- orthorhombic calcium manganite [Pnma, No. 62]: DFT-r2SCAN magnetic moment per atom 0.00 Bohr magnetons per atom
- tetragonal Ca₄NdO₅ [I4/m, No. 87]: DFT-r2SCAN incompressibility 122 GPa
- monoclinic MnSiP₅ [C2/m, No. 12]: DFT-r2SCAN calculated energy gap 0.40 eV
- rhombohedral RhTeI [R3m, No. 160]: HSE06+D3 calculated energy gap 0.39 eV
- tetragonal Zn₃SiAs₂Se₂ [P4̄m2, No. 115], temperature: 300: r2SCAN+rVV10 κ_L along c at 300 K (r2SCAN-BTE) 12.45 W/mK
- orthorhombic ordered Mg₀.₈Cd₀.₂S [Cmc2₁, No. 36]: DFT-r2SCAN ΔH_f -1.49 eV atom⁻¹
- pirquitasite (silver zinc tin sulfide) [I4̄, No. 82]: r2SCAN's harmonic phonons fixed-lattice zero-point renormalisation (ZPR) of the bandgap using r2SCAN phonons -65 meV, band gap renormalization at 300 K (fixed lattice, r2SCAN phonons) -66 meV
- rhombohedral ZnSc₈Hf₆N₁₅ [R3m, No. 160]: DFT-r2SCAN optical transmission window width above the lowest-energy plasmon 0.67 eV, spectral width of the hyperbolic region 0.00 eV, chroma in the L*a*b* color space 59, L* value 44, CIE a* 58, b* component in CIE L*a*b* color space -1